Formula & Space group & System & Theory & Remark & Result & experiment \\
\hline
GeSi$_7$ & C2/m & - & GFN1-xTB (tight binding) & - & calculated band gap E$_g$ 0.46 eV & - \\
Ge$_2$PbSi & P3m1 & neutral silicon vacancy (V$_{Si}$), 36-atom supercell, referenced to the pure elements & SevenNet-l3i5 (machine-learned potential) & - & formation enthalpy -0.29 eV & - \\
(100) Si$_2$TiZr surface & Pmn2$_1$ & 7.4 Å thick & WC & - & DOS within ~0.2 eV of E$_F$ 0.600 states/eV per atom & - \\
C$_6$Y & P6$_3$/mmc & neutral interstitial carbon (C$_{i}$), 42-site supercell & PBEsol & - & maximum host-atom displacement Δr$_{max}$ 0.865 Å & - \\
Nb6GaGe & Pm-3 & - & PBE & - & formation energy -0.24 eV/atom & - \\
S$_3$Se$_2$TeW$_3$ & Cm & ultrathin sheet, 2L & HSE06@PBE & doubtful & valence band maximum below the vacuum level 5.96 eV & - \\
CsKF2 & P4/mmm & (110) surface, 11.4 Å film & PBEsol & - & surface energy per unit area 0.09 J/m^2 & - \\
MoSeTe$_3$W & P3m1 & tellurium-site arsenic (As$_{Te}$) (site 2 of 3), 1 out of 12 & PET-OMAD-S (machine-learned potential) & doubtful: it includes the strain energy of another functional's geometry & substitution energy 0.28 eV & - \\
InN$_2$Sc & Pmmn & - & LDA & - & density 6.720 g/cm^3; average nearest-neighbor distance ⟨d$_{NN}$⟩ 2.222 Å; cell length a 3.221 Å; unit-cell edge length b 4.534 Å; unit cell dimension c 6.355 Å; mean In–neighbor distance (6 nearest neighbors) 2.294 Å & - \\
WC-type NbN & P-6m2 & (11-20) surface, 8.9 Å film & vdW-DF & doubtful: it includes the strain energy of another functional's geometry & surface energy per unit area 2.93 J/m^2 & - \\
AlAs$_4$Ga$_6$InP$_4$ & P1 & - & PET-MAD-S 1.6+D3(BJ) (machine-learned potential) & - & volume per atom 21.8 Å^3/atom & - \\
CNNbTa & R3m & neutral niobium vacancy (V$_{Nb}$), 28-site supercell & PBEsol & - & average outward breathing displacement of the defect's nearest neighbours 0.039 Å; maximum host-atom displacement Δr$_{max}$ 0.136 Å & - \\
2H-SnS2 & P-3m1 & sheet, 1 layer & LDA & - & valence band maximum below the vacuum level 6.92 eV & SnS2 (P-3m1): ionisation energy = 6.54 eV \\
La$_3$Pb$_7$ & Cmmm & - & PBE+rVV10L & - & DOS within ~0.2 eV of E$_F$ 0.546 states/eV per atom & - \\
Al$_2$BiNi$_4$Sb & Pm & - & optB88-vdW & - & DOS within ~0.4 eV of E$_F$ 0.493 states/eV per atom; enthalpy of mixing ΔH$_{mix}$ from the Pmn21 end members Ni$_2$AlBi and Ni$_2$AlSb 14.85 meV atom⁻¹ & - \\
Pb$_3$SnTe$_4$ & Pm-3m & - & PBE & - & density 7.471 g/cm^3; average nearest-neighbor distance ⟨d$_{NN}$⟩ 3.263 Å; cell length a 6.527 Å; mean Sn–neighbor distance (6 nearest neighbors) 3.263 Å; mean Pb–neighbor distance (6 nearest neighbors) 3.263 Å & - \\